Calculated properties

| crystal | case | theory | remark | result |
|---|---|---|---|---|
| interfacial antimony impurity on silicon lattice sites, epitaxial CoSi2(111) on Si(111), type A | 1.95×10¹⁴ atoms/cm² | HSE06 hybrid DFT | the contact is strongly strained; an idealized interface; the same calculation in r2SCAN failed its lab check | ΔE vs. main interface site (Si site, Si interior) 0.55 eV; substitutional impurity energy in the third atomic plane of silicon, referenced to the principal interface site 0.25 eV; energy for Si-site substitution in the second atomic layer of Si with respect to the main interfacial site 0.07 eV; energy on the substitutional site in the first atomic layer of Si relative to the main interface site 0.00 eV; relative energy (Si site in bulk-like CoSi2 vs. main interface site) 0.54 eV |
| O as an interstitial at the interface of CoSi2(110) on Si(110) | 1.59×10¹⁴ per cm² | HSE06 hybrid DFT | the contact is strongly strained; this method puts another site lower; an idealized interface; the same calculation in r2SCAN failed its lab check | relative energy of an interstitial in bulk silicon (main interface site as zero) 0.06 eV; energy change on moving from the main interface site to an interstitial site in the interface -0.08 eV; energy of an interstitial in bulk CoSi2 relative to the main interface site 1.32 eV |
| Ge segregated at the SiO2/Si(110) interface on the Si site, abrupt interface model | 1.59×10¹⁴ atoms/cm² | HSE06 hybrid DFT | energies inside the oxide are probably several eV too high; an idealized interface; this method failed its lab check | ΔE vs. main interface site (Si site, Si interior) 0.05 eV; energy for Si-site substitution in the second atomic layer of Si with respect to the main interfacial site 0.00 eV; relative energy (Si site in bulk-like SiO2 vs. main interface site) 3.74 eV |
| Ga replacing Si at the interface between Si(110) and SiO2, graded interface structure | 1.59×10¹⁴ atoms/cm² | HSE06 hybrid DFT | energies inside the insulator are largely the cost of charging the slab; an idealized interface; this method failed its lab check | ΔE vs. main interface site (Si site, Si interior) 0.15 eV; energy for Si-site substitution in the second atomic layer of Si with respect to the main interfacial site 0.00 eV |
| Si in place of Ga at the interface of TiN(111) on GaN(10-10) | 3.03×10¹⁴ per cm² | HSE06 hybrid DFT | another sort of site lies lower; a lone dopant may differ; an idealized interface; the same calculation in r2SCAN failed its lab check on Si and Ge | relative energy (Ga site in bulk-like GaN vs. main interface site) 2.23 eV; energy to move the dopant from the main interface site to the Ga site in the third atomic layer of GaN 1.18 eV; substitutional impurity energy on the gallium site in the second atomic plane of GaN, referenced to the principal interface site 0.00 eV; energy on the Ti site in the first atomic layer of TiN relative to the main interface site -0.12 eV |
| substitutional Pd on the Ti site at the TiSi(111)/Si(001) interface | 1.12×10¹⁴ atoms/cm² | HSE06 hybrid DFT | another sort of site lies lower; an idealized interface; the same calculation in r2SCAN failed its lab check | energy on the substitutional site in the first atomic layer of Si relative to the main interface site -0.42 eV; substitutional impurity energy on the titanium site in the second atomic plane of TiSi, referenced to the principal interface site 0.00 eV; relative energy (Ti site in bulk-like TiSi vs. main interface site) 1.01 eV |
| Si0.5Ge0.5 on Ge(001) with a substitutional Sb impurity (Ge or Si site) at the interface | 1.55×10¹⁴ atoms/cm² | r2SCAN meta-GGA | the alloy is an ordered stand-in | ΔE vs. main interface site (Ge site, Ge interior) 0.13 eV; energy at the substitutional site in the sixth Ge atomic layer relative to the main interface site 0.13 eV; substitutional impurity energy in the third atomic plane of germanium, referenced to the principal interface site 0.10 eV; energy on the substitutional site in the first atomic layer of Ge relative to the main interface site 0.08 eV; energy on the Si site in the first atomic layer of Si0.5Ge0.5 relative to the main interface site 0.07 eV; energy on the Ge site in the first atomic layer of Si0.5Ge0.5 relative to the main interface site 0.02 eV |
| B in place of Ga or In at the interface of In0.25Ga0.75N on GaN(0001) | 2.85×10¹⁴ per cm² | HSE06 hybrid DFT | - | relative energy (Ga site in bulk-like GaN vs. main interface site) 0.65 eV; substitutional impurity energy on the gallium site in the second atomic plane of In0.25Ga0.75N, referenced to the principal interface site 0.00 eV; relative energy (Ga site in bulk-like In0.25Ga0.75N vs. main interface site) 0.08 eV |
| Sn replacing Ga or In at the interface of In0.5Ga0.5As grown on InP(001) | 1.43×10¹⁴ atoms/cm² | HSE06 hybrid DFT | - | relative energy (In site in bulk-like InP vs. main interface site) 0.19 eV; substitutional impurity energy on the indium site in the second atomic plane of In0.5Ga0.5As, referenced to the principal interface site 0.00 eV; substitutional impurity energy on the gallium site in the second atomic plane of In0.5Ga0.5As, referenced to the principal interface site 0.04 eV; relative energy (Ga site in bulk-like In0.5Ga0.5As vs. main interface site) -0.04 eV |
| Si0.5Ge0.5/Si(001) heterostructure with an interfacial Ge or Si atom replaced by Pb | 1.69×10¹⁴ atoms/cm² | r2SCAN meta-GGA | the alloy is an ordered stand-in | relative energy (Si site in bulk-like Si0.5Ge0.5 vs. main interface site) 0.01 eV; relative energy (Ge site in bulk-like Si0.5Ge0.5 vs. main interface site) 0.03 eV |
| B replacing Ga or In at the interface of In0.25Ga0.75As grown on GaAs(001) | 1.56×10¹⁴ atoms/cm² | HSE06 hybrid DFT | - | relative energy (Ga site in bulk-like GaAs vs. main interface site) 0.08 eV; energy to move the dopant from the main interface site to the Ga site in the third atomic layer of GaAs 0.00 eV; substitutional impurity energy on the gallium site in the second atomic plane of In0.25Ga0.75As, referenced to the principal interface site 0.00 eV; relative energy (In site in bulk-like In0.25Ga0.75As vs. main interface site) -0.03 eV |
| F as an interstitial at the interface of NiSi(100) on Si(111) | 1.3×10¹⁴ per cm² | HSE06 hybrid DFT | another sort of site lies lower; the contact is strongly strained; an idealized interface; the same calculation in r2SCAN failed its lab check | relative energy of an interstitial in bulk silicon (main interface site as zero) 1.35 eV; energy change on moving from the main interface site to an interstitial site in the interface 0.00 eV; energy on the substitutional site in the first atomic layer of Si relative to the main interface site -0.22 eV; energy of an interstitial in bulk NiSi relative to the main interface site 2.93 eV |
| P in place of Si at the interface of NiSi(010) on Si(001) | 1.69×10¹⁴ per cm² | r2SCAN meta-GGA | an idealized interface; this method failed its lab check | ΔE vs. main interface site (Si site, Si interior) 0.74 eV; energy at the substitutional site in the seventh Si atomic layer relative to the main interface site 0.64 eV; substitutional impurity energy in the third atomic plane of silicon, referenced to the principal interface site 0.29 eV; energy for Si-site substitution in the second atomic layer of Si with respect to the main interfacial site 0.18 eV; energy on the substitutional site in the first atomic layer of Si relative to the main interface site 0.19 eV; energy on the Si site in the first atomic layer of NiSi relative to the main interface site 0.00 eV |
| In replacing Ge or Si at the interface of SiO2 grown on Si0.5Ge0.5(001) | 1.62×10¹⁴ atoms/cm² | r2SCAN meta-GGA | energies inside the insulator are largely the cost of charging the slab; an idealized interface; this method failed its lab check | relative energy (Ge site in bulk-like Si0.5Ge0.5 vs. main interface site) 0.27 eV; relative energy (Si site in bulk-like Si0.5Ge0.5 vs. main interface site) 0.19 eV; E(Si site, 6th atomic layer of Si0.5Ge0.5) − E(main interface site) 0.14 eV; energy to move the dopant from the main interface site to the Si site in the third atomic layer of Si0.5Ge0.5 0.00 eV; energy to move the dopant from the main interface site to the Ge site in the third atomic layer of Si0.5Ge0.5 0.06 eV; substitutional impurity energy on the silicon site in the second atomic plane of Si0.5Ge0.5, referenced to the principal interface site 0.24 eV |
| Bi in place of As or P at the interface of In0.5Ga0.5As on InP(001) | 1.43×10¹⁴ per cm² | r2SCAN meta-GGA | - | relative energy (P site in bulk-like InP vs. main interface site) 0.07 eV; E(P site, 6th atomic layer of InP) − E(main interface site) 0.07 eV; energy on the P site in the fourth atomic layer of InP relative to the main interface site 0.07 eV; substitutional impurity energy on the phosphorus site in the second atomic plane of InP, referenced to the principal interface site 0.03 eV; energy on the As site in the first atomic layer of In0.5Ga0.5As relative to the main interface site 0.00 eV; relative energy (As site in bulk-like In0.5Ga0.5As vs. main interface site) -0.04 eV |
| C49-TiSi2(010)/Si(001) interface with Zr substituted for Ti | 1.69×10¹⁴ atoms/cm² | HSE06 hybrid DFT | the contact is strongly strained; an idealized interface; the same calculation in r2SCAN failed its lab check | substitutional impurity energy on the Ti site in the second atomic layer of C49-TiSi2, relative to the main interface site 0.00 eV; impurity energy on the titanium sublattice deep inside C49-TiSi2, measured from the main interface site 0.42 eV |
| Bi occupying the Si site at the junction of C49 TiSi2(010) with Si(001) | 1.69×10¹⁴ atoms/cm² | HSE06 hybrid DFT | the contact is strongly strained; a lone dopant may differ; an idealized interface; the same calculation in r2SCAN failed its lab check | ΔE vs. main interface site (Si site, Si interior) 1.47 eV; substitutional impurity energy in the third atomic plane of silicon, referenced to the principal interface site 0.89 eV; relative energy of the impurity substituting for Si in the first C49-TiSi2 atomic layer, referenced to the main interface site 0.00 eV; impurity energy on the silicon sublattice deep inside C49-TiSi2, measured from the main interface site 3.14 eV |
| As in place of Ge or Si at the interface of NiSi0.5Ge0.5(10-1) on Si0.5Ge0.5(111) | 1.88×10¹⁴ per cm² | r2SCAN meta-GGA | an idealized interface; this method failed its lab check | energy on the Si site in the first atomic layer of NiSi0.5Ge0.5 relative to the main interface site 0.48 eV; relative energy (Ge site in bulk-like NiSi0.5Ge0.5 vs. main interface site) 0.63 eV |
| Si0.5Ge0.5/Si(001) heterostructure with an interfacial Ge or Si atom replaced by C | 1.69×10¹⁴ atoms/cm² | r2SCAN meta-GGA | the alloy is an ordered stand-in | relative energy (Si site in bulk-like Si0.5Ge0.5 vs. main interface site) 0.23 eV; relative energy (Ge site in bulk-like Si0.5Ge0.5 vs. main interface site) 0.21 eV |
| substitutional N on the Ge/Si site at the NiSi0.5Ge0.5(010)/Si0.5Ge0.5(001) interface | 1.62×10¹⁴ atoms/cm² | r2SCAN meta-GGA | another sort of site lies lower; a lone dopant may differ; an idealized interface; this method failed its lab check | ΔE(X_Si, interface) vs. main interface site 0.04 eV; energy on the Si site in the first atomic layer of NiSi0.5Ge0.5 relative to the main interface site 0.09 eV; substitutional impurity energy on the germanium site in the second atomic plane of NiSi0.5Ge0.5, referenced to the principal interface site 0.79 eV; relative energy (Ni site in bulk-like NiSi0.5Ge0.5 vs. main interface site) 0.31 eV; relative energy (Ge site in bulk-like NiSi0.5Ge0.5 vs. main interface site) 2.57 eV |
| Te in place of Si at the interface of SiO2 on Si(001), graded model | 1.69×10¹⁴ per cm² | HSE06 hybrid DFT | another sort of site lies lower; energies inside the oxide are probably several eV too high; a lone dopant may differ; an idealized interface; this method failed its lab check | ΔE vs. main interface site (Si site, Si interior) 0.88 eV; energy on the substitutional site in the first atomic layer of Si relative to the main interface site 0.00 eV; ΔE(X_O, interface) vs. main interface site -0.45 eV; relative energy (Si site in bulk-like SiO2 vs. main interface site) 6.24 eV |
| AlN on (0001) GaN with Te substitution for N at the interface | 2.85×10¹⁴ atoms/cm² | HSE06 hybrid DFT | - | relative energy (N site in bulk-like GaN vs. main interface site) 0.01 eV; energy on the N site in the fourth atomic layer of GaN relative to the main interface site 0.00 eV; substitutional impurity energy on the nitrogen site in the second atomic plane of GaN, referenced to the principal interface site 0.08 eV; relative energy (N site in bulk-like AlN vs. main interface site) 1.13 eV |
| H as an interstitial at the interface of TiC(111) on 4H-SiC(0001) | 3.05×10¹⁴ per cm² | r2SCAN meta-GGA | a nearly equal site gives another shift; a lone dopant may differ; an idealized interface; this method failed its lab check on Si and Ge | energy difference between an interstitial deep in the 4H-SiC layer and the main interface site, E_interstitial − E_interface 2.69 eV; energy change on moving from the main interface site to an interstitial site in the interface 0.00 eV; energy of an interstitial in bulk TiC relative to the main interface site 0.62 eV |
| Zn replacing Al or Ga at the interface of Al0.25Ga0.75N grown on GaN(0001) | 2.85×10¹⁴ atoms/cm² | HSE06 hybrid DFT | - | relative energy (Ga site in bulk-like GaN vs. main interface site) 0.00 eV; energy to move the dopant from the main interface site to the Ga site in the third atomic layer of GaN 0.00 eV; energy on the Ga site in the first atomic layer of GaN relative to the main interface site 0.00 eV; relative energy (Al site in bulk-like Al0.25Ga0.75N vs. main interface site) 0.05 eV |
| P-doped TiSi(111)/Si(001) interface (P on Si site) | 1.12×10¹⁴ atoms/cm² | r2SCAN meta-GGA | an idealized interface; this method failed its lab check | energy on the Si site in the fourth atomic layer of TiSi relative to the main interface site 0.26 eV; relative energy (Si site in bulk-like TiSi vs. main interface site) 0.36 eV |
| As replacing Ge or Si at the interface of SiO2 grown on Si0.75Ge0.25(001) | 1.66×10¹⁴ atoms/cm² | r2SCAN meta-GGA | a nearly equal site gives another shift; energies inside the oxide are probably several eV too high; an idealized interface; this method failed its lab check | energy on the Si site in the first atomic layer of Si0.75Ge0.25 relative to the main interface site 2.95 eV; relative energy (Si site in bulk-like SiO2 vs. main interface site) 6.27 eV; relative energy (O site in bulk-like SiO2 vs. main interface site) 0.81 eV |
| interstitial H at the Si0.5Ge0.5/Ge(001) interface | 1.55×10¹⁴ atoms/cm² | r2SCAN meta-GGA | the alloy is an ordered stand-in | relative energy of an interstitial in bulk germanium (main interface site as zero) 0.14 eV; energy change on moving from the main interface site to an interstitial site in the interface 0.00 eV; energy of an interstitial in bulk Si0.5Ge0.5 relative to the main interface site -0.04 eV |
| P replacing Ge or Si at the interface of SiO2 grown on Si0.75Ge0.25(001) | 1.66×10¹⁴ atoms/cm² | r2SCAN meta-GGA | a nearly equal site gives another shift; energies inside the oxide are probably several eV too high; an idealized interface; this method failed its lab check | relative energy (Ge site in bulk-like Si0.75Ge0.25 vs. main interface site) 0.06 eV; relative energy (Si site in bulk-like Si0.75Ge0.25 vs. main interface site) 0.13 eV; E(Ge site, 6th atomic layer of Si0.75Ge0.25) − E(main interface site) 0.10 eV; energy to move the dopant from the main interface site to the Ge site in the third atomic layer of Si0.75Ge0.25 0.22 eV; substitutional impurity energy on the silicon site in the second atomic plane of Si0.75Ge0.25, referenced to the principal interface site 0.00 eV; substitutional impurity energy on the germanium site in the second atomic plane of Si0.75Ge0.25, referenced to the principal interface site 0.01 eV |
| Mg in place of Ga at the interface of Al(001) on GaAs(001), ending in As | 1.56×10¹⁴ per cm² | HSE06 hybrid DFT | an idealized interface; the same calculation in r2SCAN failed its lab check on Si and Ge | relative energy (Ga site in bulk-like GaAs vs. main interface site) 0.62 eV; energy on the Ga site in the fourth atomic layer of GaAs relative to the main interface site 0.32 eV; substitutional impurity energy on the gallium site in the second atomic plane of GaAs, referenced to the principal interface site 0.00 eV |
| chlorine at an interfacial interstitial position in the WSi2(110)/Si(001) contact | 1.12×10¹⁴ atoms/cm² | HSE06 hybrid DFT | another sort of site lies lower; an idealized interface; the same calculation in r2SCAN failed its lab check | relative energy of an interstitial in bulk silicon (main interface site as zero) 2.82 eV; energy change on moving from the main interface site to an interstitial site in the interface 0.00 eV; energy on the Si site in the first atomic layer of WSi2 relative to the main interface site -0.07 eV; energy of an interstitial in bulk WSi2 relative to the main interface site 8.73 eV |
| Zn replacing Ga or In at the interface of In0.5Ga0.5As grown on InP(001) | 1.43×10¹⁴ atoms/cm² | r2SCAN meta-GGA | - | relative energy (In site in bulk-like In0.5Ga0.5As vs. main interface site) -0.01 eV; relative energy (Ga site in bulk-like In0.5Ga0.5As vs. main interface site) -0.04 eV |
| B in place of Ge or Si at the interface of Si0.75Ge0.25 on Si(110) | 1.19×10¹⁴ per cm² | r2SCAN meta-GGA | the alloy is an ordered stand-in | relative energy (Ge site in bulk-like Si0.75Ge0.25 vs. main interface site) -0.03 eV; relative energy (Si site in bulk-like Si0.75Ge0.25 vs. main interface site) -0.01 eV |